Formula	Space group	System	Functional	Remark	Result
orthorhombic TeO3	No. 52	-	r²SCAN	-	largest ωLO among the polar modes 844 1/cm
trigonal SrGe4O9	No. 150	hole-type charge carriers	r²SCAN + spin-orbit coupling	The holes are so heavy that they may hop rather than move in bands, which the calculation assumes	Seebeck coefficient S at room temperature and doping concentration 1e+18 cm⁻³ 801 uV/K; Seebeck coefficient S at room temperature and doping concentration 1e+19 cm⁻³ 603 uV/K; Seebeck coefficient S at room temperature and doping concentration 1e+20 cm⁻³ 404 uV/K; Seebeck coefficient S at room temperature and doping concentration 1e+21 cm⁻³ 200 uV/K
hexagonal Ti3Al	No. 194	XPS Ti 2p signal, reference: titanium, in space group 194	r²SCAN	-	XPS binding energy referenced to EF 453.47 eV; core-level shift (CLS) -0.33 eV; core-level shift in the initial-state approximation -0.34 eV; final-state screening contribution to the chemical shift 0.01 eV
3R-WSe2	-	600 K	r²SCAN+rVV10	-	heat-carrier mean free path (median) 63 nm; median phonon group velocity (heat-carrying modes) 2.6 km/s; κ-weighted median phonon relaxation time 21 ps